Computed values

Crystal; Symmetry; Case; Method; Refractive index at 589 nm (for photon energies below the direct gap); Birefringence Δn at 589 nm for a photon energy below the direct gap
Al2Si2B2O5N2(PO4)(OH); P1; gap: HSE06, wavelength: 589, thickness: 500; r2SCAN with independent particles and HSE06's gap, at 589 nm; 1.61; 0.090